At the DFT (LDA) level, InF3 [Pm-3m] (-2% biaxial strain in the (110) plane) (remark: doubtful) shows a minimum optical phonon frequency ω_min at the Γ point (imaginary modes negative) of 92.74 cm^-1.

At the PET-MAD-S 1.6 (machine-learned potential) level, Ag2YTe2F [Cmmm] shows a minimum optical phonon frequency ω_min at the Γ point (imaginary modes negative) of -82.92 cm^-1.